Computed values

PBEsol run on Lu3Au3Sb4 (space group No. 220) finished: mean linear thermal expansion coefficient at room temperature (full QHA, PBEsol) = 14.4 ppm/K, PBEsol share of the thermal expansion from γ > 0 modes offset by γ < 0 modes at room temperature = 0.00 %
r2SCAN+rVV10 run on CuGaSi2As4 (space group I-4), (103) surface finished: surface energy per unit area = 1.01 J/m2
r²SCAN run on ScMgTiB6 (space group P6mm) finished: average volume per atom = 9.4 A^3/atom
r²SCAN run on Ta2W3Si10 (space group C2/m) finished: shear modulus of elasticity = 178 GPa, modulus of elasticity = 419 GPa